DFT results

r²SCAN, from the optical spectrum predicts that CaNi8F24 [Pm-3] (wavelength: 555, thickness: 200) has a Drude plasma energy ħω_p of 2.28 eV. r²SCAN+rVV10 predicts that ordered In0.5Al0.5Sb [R3m] has a density of 5.03 g/cm3, a formation energy ΔEcp relative to the most competing phases of 15 meV/atom and a cohesive energy Ec of 3.20 eV atom⁻¹.